Crystal, Space group, Theory, Result
AgZn2, "Cm, No. 8", r²SCAN, volume 15 Å³/atom
La2Ni, Cmcm, r²SCAN, permittivity at 633 nm (ε1) -7.8; permittivity at 633 nm (ε2) 19
Y4SiAsSe2, "P2/m, No. 10", r²SCAN, nearest neighbours (Y–Si) 2.83 Å; nearest neighbours (Y–As) 2.87 Å; nearest neighbours (Y–Se) 2.95 Å
CoRhGa2, "Fm-3m, No. 225", r²SCAN, absorption of a small sphere in water (400 to 700 nm) 19 μm²/μm³; absorption of a small sphere in water (700 to 1350 nm) 5.5 μm²/μm³
Sr4CuMn2O9, "P1, No. 1", r2SCAN+U, magnetisation 0.056 T
Nd2Mn3Cu9P7, "P-6, No. 174", r²SCAN, colour CIELAB (L*) 76; colour CIELAB (a*) -1; colour CIELAB (b*) 3; colour CIELAB (C*) 3
CsMg4Pb2, "R-3m, No. 166", r²SCAN, calculated band gap with spin-orbit coupling 0.00 eV
SrLa8Co4, "I4/m, No. 87", r²SCAN, colour CIELAB (L*) 80; colour CIELAB (a*) 1; colour CIELAB (b*) 1; colour CIELAB (C*) 1